Calculated properties

Calculations on CH3C(CH)O on Ir(100) with rev-vdW-DF2 (remark: this method missed its lab check) yield a formation energy (against CH4(g), H2O(g) and H2(g)) of 1.82 eV.